First-principles data

formula & case & functional & average distance from the impurity site to the 7 nearest atoms [angstrom] & atomic volume change ΔΩ/Ω0 [%] \\
\hline
Ga-I & aluminum substitutional, 1 in 32 & PBEsol & 2.688 & 0.096 \\